DFT results

According to PBEsol ΔSCF on r2SCAN+rVV10 geometries, a surface Hf atom (bonded to 6 O and H; 1.9 Å below the adsorbate-free surface's top heavy atom) beside intact adsorbed SiH3Cl on hydroxylated monoclinic HfO2(-111) surface (2.3 terminal OH/nm², 2.3 bridging OH/nm²) (surface coverage 0.76 nm⁻²) (remark: its lab check passed, but had no case like this; partly dissociated, with a bond stretched by over 18%; at best metastable, as a reacted form is lower; less sure for a transition metal in a compound) has a hafnium 4f7/2 core-electron binding energy shift (ΔCEBE) from the same level in the substrate of 0.05 eV.